| formula | system | theory | result |
|---|---|---|---|
| gaseous InMe(tBu) | name: (tert-butyl)(methyl)indium | ωB97X-D3(BJ) | zero-point energy E_ZP 4.226 eV |
| gaseous SnH2(CF3) | name: dihydrido(trifluoromethyl)tin | ωB97X-D3(BJ) | zero-point energy E_ZP 0.708 eV; lowest harmonic wavenumber ν̃_min 75 cm-1; harmonic wavenumber of the highest-frequency mode 1949 cm-1 |